Calculated properties

1. K2InCoO4 [Cm]: PBEsol formation energy from the elements -1.26 eV per atom
2. Ag2CdSnS3Se [Cm]: optB86b-vdW (remark: doubtful: it includes the strain energy of another functional's geometry) formation energy from the elements -0.37 eV per atom
3. rhombohedral Hg3Mg4Se7 [R3]: PBEsol formation energy from the elements -0.77 eV per atom
4. monoclinic K3Sc3Se2STe3 [Cm]: r²SCAN+D3(BJ)-ATM (remark: doubtful: it includes the strain energy of another functional's geometry) formation energy from the elements -1.72 eV per atom